C26H34N2O4 (space group P-1) | r2SCAN+rVV10 | ⟨q_Bader⟩(C): 0.23 e | ⟨q_Bader⟩(H): 0.03 e | ⟨q_Bader⟩(O): -1.18 e | ⟨q_Bader⟩(N): -1.19 e
CeNi9Ge4 (space group I4/mcm) | r2SCAN meta-GGA | ⟨q_Bader⟩(Ce): 1.61 e | ⟨q_Bader⟩(Ni): -0.18 e | ⟨q_Bader⟩(Ge): 0.00 e
Sr2NiIr3Sn4 (space group P-4m2) | r2SCAN meta-GGA | ⟨q_Bader⟩(Sr): 1.43 e | ⟨q_Bader⟩(Ni): -0.30 e | ⟨q_Bader⟩(Ir): -1.39 e | ⟨q_Bader⟩(Sn): 0.40 e
La2MgZnSe5 (space group Cmc2_1) | r2SCAN meta-GGA | ⟨q_Bader⟩(La): 1.87 e | ⟨q_Bader⟩(Mg): 1.68 e | ⟨q_Bader⟩(Zn): 0.79 e | ⟨q_Bader⟩(Se): -1.24 e
CaCu2Sb2 (space group P4/nmm) | r2SCAN meta-GGA | ⟨q_Bader⟩(Ca): 1.45 e | ⟨q_Bader⟩(Cu): -0.15 e | ⟨q_Bader⟩(Sb): -0.58 e
K2SrP2O7 (space group P21/c) | r2SCAN meta-GGA | ⟨q_Bader⟩(K): 0.88 e | ⟨q_Bader⟩(Sr): 1.70 e | ⟨q_Bader⟩(P): 3.85 e | ⟨q_Bader⟩(O): -1.59 e
NbNiRh2 (space group P4/mmm) | r2SCAN meta-GGA | ⟨q_Bader⟩(Nb): 1.45 e | ⟨q_Bader⟩(Ni): -0.15 e | ⟨q_Bader⟩(Rh): -0.65 e
Sc4GeSiC (space group Cmcm) | r2SCAN meta-GGA | ⟨q_Bader⟩(Sc): 1.60 e | ⟨q_Bader⟩(Ge): -2.08 e | ⟨q_Bader⟩(Si): -2.13 e | ⟨q_Bader⟩(C): -2.20 e